the reaction MoH2(EtCp)2* → MoH2(cyclo[C(CHCH3)CHCHCHCH])(EtCp)* + H* on Mo(110) by r²SCAN+rVV10//rev-vdW-DF2 (remark: this method puts whole depositions too far uphill) → reaction energy relative to isolated adsorbed species, without coadsorbate interactions -0.90 eV
H transfer from N₂H₄* to Me-amd* to form HMe-amd* and NH₂NH* on Ru(10-15), HMe-amd: N,N'-dimethylacetamidine, Me-amd: N,N'-dimethylacetamidinate by RPBE//rev-vdW-DF2 (remark: not checked against measurements) → reaction energy relative to isolated adsorbed species, without coadsorbate interactions 0.21 eV
amorphous SiO2 with 4.1 OH per nm², reaction O-H* + Hf(MeCp)2Me(OMe) → O-Hf(MeCp)2Me* + MeOH (Hf(MeCp)2Me(OMe) = methoxo(methyl)bis(methylcyclopentadienyl)hafnium) at a full inhibitor layer of butylphosphonic acid (bound by BuPO3H2 + OH* → PC4H10O3* + H2O; 3.4 per nm²), less one molecule per cell,, 1.45 nm² cell by HSE06-D3(BJ)//r²SCAN+rVV10 (remark: not checked against measurements; a spectator ligand has slipped on or left its metal; one patch of a glass that a learned potential made; the separated products may be too high; the slab has a lower form) → E(separated products) − E(separated reactants) 0.67 eV
otherwise clean Si(001)-2×1 with its in-plane lattice constant strained by −1.5%, reaction Cl* + H* → HCl(g) (recombinative desorption) at neighbouring atoms of two dimers in one row (Si-Cl and Si-H), cell cross-section 2.29 nm² parallel to the surface by RPBE//r²SCAN+rVV10 (remark: not checked against measurements; a state with two lone dangling bonds may have a lower, spin-polarized form) → reaction energy to the separated products 1.94 eV